First-principles data

At the r²SCAN level, V-phase Sc<sub>2</sub>AlSi<sub>2</sub> shows a volume of 17.3 Å³/atom.

At the r²SCAN level, Chevrel phase CaMo<sub>6</sub>S<sub>8</sub> shows a volume of 18.7 Å³/atom.

At the r²SCAN level, BaB<sub>3</sub>N<sub>3</sub>F<sub>2</sub> (P-3) shows a volume of 13.2 Å³/atom.

According to HSE06+D3, K<sub>2</sub>Li<sub>2</sub>SrBi<sub>2</sub> (R-3m) has a volume of 29.6 Å³/atom.

At the r²SCAN level, Ta<sub>3</sub>Nb<sub>6</sub>H<sub>5</sub>O<sub>7</sub> (P4/mmm) shows a volume of 10.8 Å³/atom.

At the r²SCAN level, CuIn2S4 (Fd-3m) shows a volume of 20.8 Å³/atom.

According to PBEsol, Na7Au9S8 (C2) has a volume of 22.4 Å³/atom.

According to HSE06, CsGaSBr2 (P-1) has a volume of 39.9 Å³/atom.

According to revTPSS, ordered Ga<sub>0.2</sub>Al<sub>0.8</sub> (P-3m1) has a volume of 16.3 Å³/atom.

At the r²SCAN level, La<sub>3</sub>Al<sub>2</sub>I<sub>4</sub> (P2<sub>1</sub>/m) shows a volume of 38.0 Å³/atom.

At the r2SCAN+rVV10 level, PtBi<sub>3</sub> (Im-3) shows a volume of 29.9 Å³/atom.

According to r2SCAN+rVV10, Ca<sub>3</sub>GeSe<sub>4</sub> (P4/mmm) has a volume of 24.9 Å³/atom.